Computed values

[DFT-PBEsol] Au3 Ca2 Ga4 Pd1 [C222], Cd_Au defect (4-fold site), 1 out of 9: density of states within about 0.4 eV of the Fermi level = 0.423 states/eV per atom
[r2SCAN+SOC] C1 Rh1 Ti2 [R-3m], S_C defect, 1 out of 7: density of states within about 0.4 eV of the Fermi level = 0.602 states/eV per atom
[DFT-PBEsol] MnP-type NiSi, Si_Ni^{0} defect, 32-atom supercell: density of states within about 0.4 eV of the Fermi level = 0.332 states/eV per atom
[rev-vdW-DF2] CdI2-type ZrTe2, Sc_Zr defect, 1 out of 9: density of states within about 0.4 eV of the Fermi level = 0.313 states/eV per atom
[DFT-PBEsol] Nb1 Pt2 [Fmmm]: density of states within about 0.4 eV of the Fermi level = 0.474 states/eV per atom
[hybrid DFT (HSE06)] B2 Ni4 Pd1 Pt1 [Pm]: density of states within about 0.4 eV of the Fermi level = 0.401 states/eV per atom
[LDA+SOC] Pd2 Ta3 [I4/mmm]: density of states within about 0.4 eV of the Fermi level = 0.754 states/eV per atom
[DFT-PBEsol] Nb10Ge7 [P-31m], neutral Nb vacancy (site 1 of 3), 34-atom cell: density of states within about 0.4 eV of the Fermi level = 0.523 states/eV per atom
[DFT (r2SCAN)] Nb1 Ni1 Te5 [P2_1/m]: density of states within about 0.4 eV of the Fermi level = 0.324 states/eV per atom
[DFT (LDA)] In3 Mg19 Sn2 [P1], far configuration: density of states within about 0.4 eV of the Fermi level = 0.414 states/eV per atom
[hybrid DFT (HSE06)] RuNiCu2Al4 [Amm2], Cd substituting for Al (site 1 of 2), 1 in 16: density of states within about 0.4 eV of the Fermi level = 0.222 states/eV per atom
[hybrid DFT (HSE06)] A15 V3Pd [Pm-3n], Si substituting for V, 1 in 24: density of states within about 0.4 eV of the Fermi level = 0.781 states/eV per atom
[MS-PBEl] Ba2IrO4 [I4/mmm]: density of states within about 0.4 eV of the Fermi level = 0.466 states/eV per atom
[DFT-PBEsol] Ag1 F6 Pt1 [R-3], S_F defect, 1 out of 24: density of states within about 0.4 eV of the Fermi level = 0.645 states/eV per atom
[mBEEF] Ag3 Ba4 Ga1 [Pmm2]: density of states within about 0.4 eV of the Fermi level = 0.792 states/eV per atom
[DFT-PBEsol] Co3 Ge1 Sc4 [P4/mmm]: density of states within about 0.4 eV of the Fermi level = 0.544 states/eV per atom, spin polarisation near the Fermi level = 8.20 %, largest spin moment on one atom = 0.564 μB
[DFT-PBEsol] Mg1 Pt7 [Fm-3m], Fe_Pt defect (next to 12 Pt), 3.57% Fe-doped: density of states within about 0.4 eV of the Fermi level = 0.958 states/eV per atom, spin polarisation near the Fermi level = 2.09 %, net spin moment of the cell = 3.865 μB, largest spin moment on one atom = 3.023 μB
[DFT (LDA)] Mn2 S6 Ti1 [P-3m1], Cl_S defect (site 2 of 3), 1 out of 24: density of states within about 0.4 eV of the Fermi level = 0.443 states/eV per atom, spin polarisation near the Fermi level = -35.14 %, net spin moment of the cell = 22.49 μB, largest spin moment on one atom = 2.913 μB
[r2SCAN+rVV10] Hf4 Mn1 N24 Nb4 Ti15 [I4mm]: density of states within about 0.4 eV of the Fermi level = 0.400 states/eV per atom, spin polarisation near the Fermi level = -1.39 %, largest spin moment on one atom = 3.920 μB
[r2SCAN+SOC] HfCuZn [P-6m2], neutral Cu-on-Hf antisite, 36-atom cell: density of states within about 0.4 eV of the Fermi level = 0.643 states/eV per atom
[r2SCAN+SOC] ScHf3Ir12 [P4/mmm], neutral H interstitial, 32-atom cell: density of states within about 0.4 eV of the Fermi level = 0.724 states/eV per atom
[DFT (r2SCAN)] As2 Ba1 Nb1 Ni1 [I-4m2], V_Ba^{0} defect, 25-atom supercell: density of states within about 0.4 eV of the Fermi level = 0.557 states/eV per atom
[r2SCAN+SOC] Al27 Ir8 Ta1 [Cm], pair in the close arrangement: density of states within about 0.4 eV of the Fermi level = 0.151 states/eV per atom
[SCAN+rVV10] Ag1 Pd2 Sn1 [P4/mmm], Au_Pd defect, 1 out of 16: density of states within about 0.4 eV of the Fermi level = 0.448 states/eV per atom